First-principles data

According to LC-ωPBE-D3(BJ)/SMD//B3LYP-D4, Si-O bond breaking by HF(aq) in SiO2 modeled as a SiF3-OSiH3 cluster (1 further explicit water, etchant at 1 mol/L, associative path) (remark: this method missed its lab check; no saddle was found, so a constrained structure stands in for it) has a TS3 free energy vs. free reactants (Si-O bond rupture, 25 °C) of 42.2 kJ/mol.
At the r2SCAN meta-GGA level, an H atom (neighbours In at 1.76 Å (which has 4 O); nearest O at 2.79 and 2.87 Å) at interstitial H (charge -1; as H on metal; nearest metals In at 1.8 Å, In at 2.8 Å, Zn at 2.9 Å, Ga at 3.2 Å and In at 3.2 Å) in amorphous mixed oxide of indium, gallium and zinc in the atomic proportions 10:1:1 (remark: such values missed their lab check, which had only other elements; a learned potential made the glass; usually not the lowest form at this charge; includes a lasting rearrangement of the glass) shows a ²H NMR quadrupolar coupling parameter C_Q of 0.052 MHz and a η_Q of 0.06.
According to r2SCAN meta-GGA, Li on Ga's site next to Sc on Ga's site in wurtzite GaN (P63mc) (charge -2, Cs symmetry) has a mean separation of the defect's lithium atom from 4 neighbouring nitrogen atoms of 2.024 Å and a total spin magnetic moment of 0 Bohr magnetons.
According to B3LYP-D4/C-PCM, the first transition state (TS1) along the pathway by which H3PO4 breaks the Ga–O bond of GaCl2(H2O)-OGa(OH)2(H2O) (a cluster representing Ga2O3) in water (3 further explicit waters, etchant at 1 mol/L, a path on which the metal first binds the new group; at this point: Ga-O forms) has an interatomic distance r(Ga-O) for the bond to the departing group of 1.904 Å, an absolute value of the imaginary frequency of 94 cm⁻¹, a gallium–oxygen separation along the forming bond of 2.546 Å and an angle between the incoming and leaving groups at the reaction center of 71 deg.
At the PBEsol on rescaled r2SCAN geometries level, S trapped at a vacancy in tetragonal Ta (P4_2/mnm) (lowest-energy Ta site) (remark: not checked against measurements; includes the vacancy's move to another kind of site) shows a log10 of the vacancy-to-host-atom ratio at which half of the sulfur is trapped at 100 °C of -44.2, a log10 of the vacancy-to-host-atom ratio at which half of the sulfur is trapped at 400 °C of -24.7 and a log10 of the vacancy-to-host-atom ratio at which half of the sulfur is trapped at 800 °C of -15.7.
At the HISS level, the vacancy-F pair (Vac_Ga–F_O) in monoclinic Ga2O3 (Ga site: 4-fold O coordination, mean distance 1.84 Å, O site: 3-fold Ga coordination, mean distance 1.91 Å, net moment 1 μB (q = -1) and 0 μB (q = -2), metastable geometry for q = -1) (remark: the host also self-traps holes; from an extrapolated curve; such barriers missed their lab check, and real ones can be far lower) shows a classical barrier for hole capture at charge state -2 (configuration-coordinate diagram) of 0.11 eV.
At the r2SCAN+rVV10//rev-vdW-DF2 level, CH2NH2* dissociation to CH2NH* and H* on NiSi(010) with mixed Ni/Si termination (indexed with b < a < c) (remark: not checked against measurements) shows a ΔE_r (each adsorbed species calculated separately) of -0.31 eV.
According to transition-state theory on r2SCAN+rVV10, the reaction O-VOCl2* + NH3 → O-VOCl(NH2)* + HCl (co-reactant's ligand exchange; following O-H* + VOCl3 → O-VOCl2* + HCl; the grafted V is bonded to one O of the surface) on OH-terminated α-cristobalite SiO2(101), 4.9 single SiOH/nm² (1.63 nm² surface cell) (remark: this method missed its lab check on barriers; the products lie above the transition state) has a common logarithm of the rate constant in s⁻¹ for the adsorbed reactant to cross the barrier at 300 °C of 4.9 and a common logarithm of the rate constant in s⁻¹ for the adsorbed reactant to cross the barrier at 400 °C of 6.1.
At the optB88-vdW//rev-vdW-DF2 level, H transfer from AlH2(acac)* to the Mo(110) surface, forming AlH(acac)* (acac: acetylacetonate) (remark: the same calculation in rev-vdW-DF2 missed its lab check) shows an intrinsic activation energy of the surface step, from the adsorbed reactant of 0.09 eV and an apparent activation barrier, referenced to the gas-phase reactant of -3.30 eV.
At the r2SCAN+rVV10//rev-vdW-DF2 level, adsorbed H atom on B-precovered Rh(211), B precoverage 10.3 × 10¹⁴ cm⁻² (surface cell area 1.07 nm²) (remark: the same calculation in rev-vdW-DF2 missed its lab check on clean surfaces; the slab's lower magnetic state isn't used) shows a formation energy w.r.t. H2 gas of -0.83 eV and a change in E_ads with respect to the pristine surface (positive = less strongly bound) of -0.15 eV.
At the DD-PBE0 on HSE06 geometries level, B on Si's site next to Mg on Si's site in 4H-SiC (P63mc) (4H polytype, charge 0, spin 3/2, on the quasi-cubic site of Si and the quasi-cubic site of Si, about C1 symmetry, nucleus: Mg with 4 C at 2.12 to 2.16 Å, part of the defect, 2.12 Å from the atom with the most spin) (remark: the ground state is unsure; the isotropic part lacks core polarization) shows an isotropic HFCC of magnesium-25 of 5.70 MHz and a b(²⁵Mg) = (A∥ − a)/2 of -0.36 MHz.
At the r2SCAN+rVV10 level, the etch step (*Si)2(*SiCl)SiCl + Cl(g) → Si-Cl-Si, with the radical bridging the two atoms whose bond has parted (Cl• breaking the Si-Si dimer bond; doped with P; P in place of a subsurface Si, two bonds from the site) on dimer-reconstructed Si(100)-(2×1) surface with each dimer atom capped by one Cl (1.18 nm² surface cell) (remark: a structure isn't fully relaxed; without the halogen atom's spin-orbit coupling) shows a zero-point vibrational energy correction to the reaction energy, separated reactants to product of 0.04 eV.
At the r2SCAN on HSE06 geometries level, the vacancy-Ge pair (Vac_O–Ge_Zr) in monoclinic ZrO2 (charge -1, spin 1/2, on the O site with 3 Zr at a mean 2.09 Å, about C1 symmetry, nucleus: Zr with 6 O at 2.04 to 2.28 Å, 2.89 Å from the atom with the most spin) (remark: the isotropic part lacks core polarization; in a test radical the isotropic part was over 25% off the all-electron value) shows a b(⁹¹Zr) (axial hf coupling, A∥ = a + 2b) of -10.3 MHz.
At the r2SCAN meta-GGA level, a Zn atom (bonded to 4 O; 4.00 Å from the defect) at an O vacancy holding one H (charge -1; as H on metal; the missing O was bonded to 2 Ga and 1 Zn; nearest metals Ga at 1.6 Å, Ga at 1.6 Å, Zn at 2.3 Å, Ga at 2.9 Å and Ga at 3.1 Å) in non-crystalline Ga-Zn oxide of metal composition Ga:Zn = 5:1 (remark: not checked against measurements; a learned potential made the glass; metals trap two of the electrons; without the cell's charged background, about 0.2 eV higher per unit of positive charge; with the core hole its sign may differ) shows an initial-state Zn 1s core-level binding energy shift relative to the Zn average in the defect-free film of 0.33 eV and an initial-state chemical shift of the Zn 1s XPS binding energy from the same atom's defect-free value of -0.05 eV.
At the PBE0-D3(BJ) on r2SCAN+rVV10 geometries level, the reaction Ge-Se + NH3 → Ge-NH2 + H-Se of one molecule with one Ge-Se bond in GeSe2 glass (mean from a sample of 3 typical bonds) (remark: the same calculation in r2SCAN+rVV10 missed its lab check on reaction energies; a learned potential made the glass) shows a ΔE_rxn (vs. free molecule + empty glass, negative = favourable) of 0.81 eV.
According to r2SCAN+rVV10, antipolar orthorhombic (Pbca) ZrO2 with Sr on 3.12% of cation sites, compensating vacancies on 1.56% and uncompensated vacancies on 3.12% of O sites (cell and ions relaxed to zero stress, single Zr31SrO61 SQS cell) (remark: not checked against measurements) has a minimum pseudocubic lattice parameter of 5.033 Å, a pseudocubic lattice parameter b_pc, with a_pc ≤ b_pc ≤ c_pc of 5.095 Å and a max(a_pc, b_pc, c_pc) of 5.262 Å.